film of Pb₃O₄ (110) (Pbam) on HfO₂ (111) (Fm3̄m) by r2SCAN+rVV10 with HSE06 band edges => valence band offset ΔEv (positive if lower in HfO₂) 1.20 eV, conduction band offset ΔEc (positive if lower in HfO₂) -2.49 eV
TaS₂ (0001) (P6₃/mmc)/BaPdS₂ (010) (Cmcm) contact by r2SCAN+rVV10 with HSE06 band edges (remark: this method failed a lab check: a barrier's change between two metals on one substrate) => Schottky barrier Φn 0.598 eV, Schottky barrier Φp 0.604 eV
ZrO₂ (001) (P4₂/nmc) on Ag₂BaSnS₄ (001) (I222) by r2SCAN+rVV10 => interface separation energy 0.504 J/m2, closest atomic contact across the interface 2.45 Å, interface dipole Δ 0.422 eV
YN (100) (Fm3̄m) on CdS (112̄0) (P6₃mc) by r2SCAN+rVV10 => interface separation energy 0.714 J/m2, closest atomic contact across the interface 2.36 Å, interface dipole Δ -1.96 eV
SiGe (Ge fraction 0.65625)/Si heterostructure, (001) orientation, at the in-plane lattice constant of Si₀.₃₄₃₇₅Ge₀.₆₅₆₂₅ by HSE06 + SOC => conduction band offset ΔEc (positive if lower in Si₀.₃₄₃₇₅Ge₀.₆₅₆₂₅) -0.595 eV, valence band offset ΔEv (positive if lower in Si) 0.348 eV, calculated band gap Eg of Si₀.₃₄₃₇₅Ge₀.₆₅₆₂₅ 0.937 eV, calculated band gap Eg of Si 0.690 eV
film of Ga₂O₃ (101̄1) (R3̄c) on SnO₂ (100) (P4₂/mnm) by r2SCAN+rVV10 with HSE06 band edges => valence band offset ΔEv (positive if lower in SnO₂) 0.635 eV, conduction band offset ΔEc (positive if lower in SnO₂) 2.42 eV
Rh (111)/CaF₂ (111) by r2SCAN+rVV10 (remark: this method failed a lab check: a work of adhesion's change between two substrates) => work of interfacial separation per unit area 0.570 J/m2, work of adhesion (limited to the metal's work of cohesion) 0.568 J/m2, Young–Dupré contact angle 142 degrees
Ti (0001) (P6₃/mmc) on Ba₄As₂O (101) (I4/mmm), lattice match 3 by r2SCAN+rVV10 (remark: this method failed a lab check: work of separation) => interface separation energy 1.47 J/m2